AlFe4VSi2(0001) surface (R-3m), outermost layer Fe, subsurface Si, from the bulk band edges; r2SCAN meta-GGA; electron affinity: 3.07 eV
TiCu0.5Ni0.5Si (Pnma), random substitutional alloy; r2SCAN meta-GGA; volume: 13.3 Å³/atom
PdFeTeO6 (P4_2nm); r2SCAN meta-GGA; net magnetic moment: 0.00 μB/atom
Cr4BiRbO14 (P2_1/c), interstitial Cr; r2SCAN with HSE06 band edges (remark: further charges may be stable); transition level above valence band (+1/0): 2.90 eV; transition level below conduction band (+1/0): 0.53 eV
RbVO2(SeO4)·3H2O(10-1) surface (P2_1), outermost layer a half-occupied layer of Rb2O2, subsurface H; r2SCAN meta-GGA; surface energy: 0.28 J/m2
Bi6TeO12 (R-3), antisite Te on the Bi sublattice; DD-RSH-CAM; transition level above valence band (+1/-1): 2.73 eV; transition level below conduction band (+1/-1): 1.40 eV
rock-salt scandium antimonide(110) surface, outermost layer ScSb, subsurface ScSb; r2SCAN+rVV10; outer atoms move out from slab middle (Sc): -0.23 Å; outer atoms move out from slab middle (Sb): 0.19 Å
SnGeTe2 (Pnma); r2SCAN+rVV10; exfoliation energy: 19.9 meV/Å²; exfoliation energy: 134 meV/atom; exfoliation energy from a better stacking: 27.9 meV/Å²
calcium peroxide (C2/c), O-site vacancy, in equilibrium with the phases into which the crystal would decompose; r2SCAN with HSE06 band edges (remark: further charges may be stable); formation energy with Fermi level at valence band top (charge 0): 0.68 eV
Zr3Pd4Bi2Sb2 (I-42m), (100) surface, ending in 2 Pd over Zr3Bi2Sb2, from the bulk band edges; r2SCAN meta-GGA; ionization energy: 4.13 eV
6H-perovskite MgBa3Sb2O9(0001) surface, outermost layer a half-occupied layer of Mg, subsurface BaO3, from the bulk band edges; HSE06 hybrid DFT; ionization energy: 5.60 eV
Cu6LaCa2(10-10) surface (P6/mmm), outermost layer CaCu2, subsurface LaCu2; r2SCAN meta-GGA; outer atoms move out from slab middle (Ca): -0.16 Å; outer atoms move out from slab middle (Cu): -0.07 Å
SrBi2Ta2O9 (Aea2), (010) surface, ending in half a plane of O over Bi, from the bulk band edges; HSE06 hybrid DFT; electron affinity: 2.95 eV; vs observed: SrBi2Ta2O9 (Cmc21): electron affinity 3.4 eV (film, XPS)
AgPd4Ca(100) surface (F-43m), outermost layer a half-occupied layer of Ag, subsurface 2 Pd; r2SCAN meta-GGA; work function: 4.48 eV
lutetium pyrosilicate(001) surface (P4_32_12), outermost layer a half-occupied layer of Lu2Si2O2, subsurface O, O, O, O, O, Lu2Si2O2, O, O, O, O, O, Lu2Si2O2, O, O, O, O, O and Lu2Si2O2, from the bulk band edges; HSE06 hybrid DFT; ionization energy: 7.33 eV
Bi2GaO5 (C2/c); r2SCAN meta-GGA; formation energy: -1.39 eV/atom
TaPd9In2 (P4/mmm), neutral Pd vacancy, site 2e at 0 0.5 0.5, Pd-rich; r2SCAN meta-GGA; unrelaxed formation energy: 1.37 eV; change of net moment: 0.0 μB
Cd2Hg2MgTe5(100) surface (I-4m2), outermost layer Cd2Hg2MgTe5, subsurface Cd2Hg2MgTe5, from the bulk band edges; r2SCAN+rVV10; ionization energy: 5.34 eV
C54 titanium digermanide, P at infinite dilution; r2SCAN meta-GGA (remark: it replaces Ge; with a chemical potential of 0.0 eV for the replaced atom); heat of solution from its element: -0.49 eV
B-tantalum pentoxide (C2/c); r2SCAN meta-GGA; nearest neighbours (Ta–O): 1.84 Å
TeO2 (Fdd2), C on O's site; r2SCAN with HSE06 band edges; unpaired electrons (charge +4): 0.00; unpaired electrons (charge +3): 1; unpaired electrons (charge +2): 0.00; unpaired electrons (charge 0): 0.00; unpaired electrons (charge -2): 0.00
CuAu-ordered InAlAs2 (P-4m2); r2SCAN+rVV10; energy above hull: 12 meV/atom; cohesive energy: 3.60 eV/atom; density: 4.80 g/cm³
Tl2SrGeO4 (Pmn21); r2SCAN+rVV10; exfoliation energy: 15.1 meV/Å²; exfoliation energy: 37 meV/atom; exfoliation energy from a better stacking: 25.2 meV/Å²; layer ionisation energy: 5.34 eV
Sr2CoTaO6 (Fm-3m), Ta on Sr's site; r2SCAN with HSE06 band edges (remark: further charges may be stable); unpaired electrons (charge +3): 0.00; unpaired electrons (charge +2): 3; unpaired electrons (charge +1): 2
alpha′-gallium(III) sulfide (Cc); r2SCAN meta-GGA; formation energy: -0.81 eV/atom; vs observed: formation enthalpy -122.8 kcal/mol (298 K)
Mn2GeI6 (P-31m); r2SCAN+U+rVV10; layer electron affinity: 2.99 eV; layer net moment: 10 μB per formula unit; layer thickness between outermost nuclei: 3.38 Å; layer strain when freed: 0.0 %; layer spacing in the crystal: 6.86 Å; shortest contact between layers: 4.18 Å
wurtzite aluminum nitride (P6_3mc), Sc dopant on an Al site adjacent to a Ge dopant on an Al site; r2SCAN meta-GGA; transition level above valence band (+1/-1): 4.00 eV
C15H10CdO6 (P2/c), C vacancy, site 4g at 0.24 0.37 0.13; r2SCAN+rVV10 with HSE06 band edges; transition level above valence band (+1/0): 0.03 eV; transition level below conduction band (+1/0): 3.28 eV
ZrO1.75S0.25 (P21/c), random alloy; r2SCAN meta-GGA (remark: The cell didn't keep the structure that is given, since its atoms moved up to 1.0 Å from their sites, so its values are those of a distorted form); mixing energy: 127.5 meV/atom; interaction parameter: 1.749 eV per shared site; density: 5.45 g/cm³; volume above Vegard's law: 1.4 %
GaY3S6(110) surface (Cmc2_1), outermost layer S, subsurface Y, S and S, from the bulk band edges; r2SCAN meta-GGA; electron affinity: 3.57 eV
ThZn4 (I4/mmm), (101) surface, ending in Zn over Zn and Th; r2SCAN meta-GGA; surface energy: 1.51 J/m2
SiNF (Pmn2_1); HSE06 hybrid DFT; computed layer band gap: 6.88 eV